DFT results

compound & symmetry & case & method & remark & isotropic HFCC of niobium-93 [MHz] \\
\hline
monoclinic hafnium dioxide & P2_1/c, #14 & Mg_Hf–Nb_Hf center, charge -2, spin 1/2, about C1 symmetry, nucleus: Nb with 7 O at 1.92 to 2.31 Å, part of the defect and with the most spin & DD-PBE0 on HSE06 geometries & transition-metal guests' couplings missed their lab check; much of the isotropic part may be the PAW potential's error; the PAW potential put a test molecule's isotropic part far off; the orbital term is left out, and may be large & -240 \\